| compound | space group | system | method | substitutional energy [eV] |
|---|---|---|---|---|
| Y3ScO | R-3m | Cl substitutional on O, 1 in every 7 substituted | DFT (PBEsol) | 3.14 |